Task: estimate the r2SCAN+rVV10 result for the reaction SnH2* → Sn* + H2(g) (elimination from an adsorbed fragment; the group's H leaves with one of its own H atoms) bridging neighbouring atoms of two dimers in one row (Si and Si) on otherwise H-terminated Si(001)-(2×1) (calculated in a cell of 2.36 square nanometers).
Answer: change in outward electric dipole moment per cell on forming the activated complex from the unreacted surface 0.01 e Å, Hirshfeld atomic charge q of the Sn reaction center at the transition state 0.14 e and change in outward dipole moment per cell from the pre-reaction to the post-reaction surface (any gaseous product removed) 0.02 e Å

Q: What does r2SCAN+rVV10 give for the etch step (*O)2SiF2 + HCl(g) → (*O)SiClF2 + *OH (HCl breaking the Si-O back bond) on amorphous SiO2 surface with 4.1 fluorine atoms per square nanometer (attack on the 1.61 Å bond of the Si with pre-reaction bonds to F (1.56, 1.58 Å) and O (1.60, 1.61 Å), in a cell of 1.45 nm²) (remark: one patch of a glass that a learned potential made; one site of one small amorphous model; the surface is metastable, as it has a lower form)?
A: The change Δp in the outward component of the cell's electric dipole moment from the starting surface to the activated complex is 0.05 e Å and the change in outward dipole moment per cell from the initial surface to the adsorbed products is 0.10 e Å.

Task: estimate the r2SCAN+rVV10 result for the etch step (*Ge)2(*GeH)SiH + H2O(g) → (*Ge)(*GeH)SiH(OH) + *GeH (H2O breaking the Si-Ge back bond) on (100) surface of Si0.5Ge0.5 in the 2×1 reconstruction with one H at each end of every dimer (at the Si atom initially bonded to one H (1.49 Å) and three Ge (2.38, 2.39, 2.45 Å), 2.39 Å bond cleaved, 1.22 nm² surface cell) (remark: one random arrangement of the alloy).
Answer: change Δp in the outward component of the cell's electric dipole moment from the starting surface to the activated complex 0.27 e Å, Hirshfeld atomic charge q(Ge) of the reacting atom at the TS -0.08 e, Hirshfeld atomic charge q(Si) of the reacting atom at the TS 0.18 e, Hirshfeld atomic charge q(O) of the reacting atom at the TS -0.14 e, Hirshfeld atomic charge q(H) of the reacting atom at the TS 0.08 e and change in outward dipole moment per cell from the initial surface to the adsorbed products 0.16 e Å

Q: What does r2SCAN+rVV10 give for the etch step (*Ge)2(*GeH)GeH + H(g) → (*Ge)2GeH2 + *GeH• (H• breaking the Ge-Ge dimer bond) on H-Ge(100) surface (2×1, 1 H on each dimer atom) (computational cell spanning 1.28 nm² in the surface plane)?
A: The change in outward dipole moment per cell from the initial surface to the adsorbed products is -0.01 e Å.